* FeGe2NdO7 in P2_1/c, no. 14: r²SCAN+U (remark: 4f moments left out) largest atomic moment 3.91 μB, magnetisation 0.00 T, lead of parallel spins over the best other order -5 meV per magnetic atom
* Mn3CoP4 in Pm: DFT-r2SCAN largest atomic moment 2.38 μB, magnetisation 0.00 T, size of the spin polarisation at Fermi level 0.00 %, lead of parallel spins over the best other order -30.3 meV per magnetic atom
* Nb8Ni2O15 in C2/c, no. 15: DFT-r2SCAN largest atomic moment 1.47 μB, magnetisation 0.00 T, lead of parallel spins over the best other order -20 meV per magnetic atom
* Mo2O6V in P4_2/mnm, no. 136: DFT-HSE06 largest atomic moment 1.44 μB, magnetisation 0.00 T, lead of parallel spins over the best other order -11 meV per magnetic atom